DFT results

We ran HSE06-D3//r²SCAN+rVV10 on benzaldehyde adsorbed on Si(100)-(2×1), with one Cl on each dimer atom (coverage 0.85 per nm², intact) (remark: not checked against measurements; at best metastable, as a reacted form is lower in r2SCAN+rVV10) and found that its E_slab+ads − E_slab − E_ads,free is -0.43 eV.
We ran r²SCAN+rVV10 on HfCp2Me2 adsorbed on dried amorphous SiO2, with strained, exposed Si and 1.4 free OH per nm² (coverage 0.69 per nm², intact) (remark: this method missed its lab check; one small patch, and a learned potential made the glass; the surface is metastable, as it has a lower form; at best metastable, as a reacted form is lower in r2SCAN+rVV10) and found that its E_slab+ads − E_slab − E_ads,free is -1.30 eV.
When adsorbed COS on amorphous Al2O3 at an OH coverage of 7.2 groups per nm² (molecular adsorbate, areal density 0.90 nm⁻²) is calculated with r²SCAN+rVV10 (remark: not checked against measurements; one small patch, and a learned potential made the glass; the surface is metastable, as it has a lower form), the E_slab+ads − E_slab − E_ads,free is -0.47 eV.
We ran ωB97M-V//r²SCAN+rVV10 on CF adsorbed at the fluorinated (-111) face of monoclinic HfO2, 18.3 F per square nanometre (molecular adsorbate, areal density 0.76 nm⁻²) (remark: not checked against measurements; the surface is metastable, as it has a lower form; at best metastable, as a reacted form is lower in r2SCAN+rVV10; a bond of the surface opens) and found that its E_slab+ads − E_slab − E_ads,free is -0.94 eV.